Ag1 K1 Se4 Ta1 Tl1 (I222, no. 23) by PET-OMAD-S+D3(BJ) (machine-learned potential) → bulk modulus 34 GPa
Mo1 Nb1 Pt4 (Pmmm, no. 47) by HSE → bulk modulus 290 GPa
Ag4 Al1 Ga1 Pd4 (Cmmm, no. 65) by GGA-PBEsol → bulk modulus 148 GPa
Co1 Rh7 (Fm-3m, no. 225) by PET-OMat-S (machine-learned potential) (remark: not the ground state) → bulk modulus 223 GPa
Hf2Ti3VN6 (P-3m1) by PET-MAD-S 1.6 (machine-learned potential) → bulk modulus 249 GPa
Ac2 Al1 In1 Te4 (Pm, no. 6) by GGA-PBEsol → bulk modulus 48 GPa
Cd2 Te3 Zn1 (Cmc2₁, no. 36) by Stillinger-Weber (force field) → bulk modulus 46 GPa
Pd1 Sn2 (Fm-3m, no. 225) by PET-OMAD-S (machine-learned potential) → bulk modulus 87 GPa